Computed values

HfVZrCrN4 (Pmm2); r²SCAN+rVV10; D(E) averaged from about 0.4 eV below to about 0.4 eV above E_F: 0.281 states/eV per atom; electron spin polarization in an energy window around E_F: 12.45 %; highest spin moment of any atom: 2.528 μ_B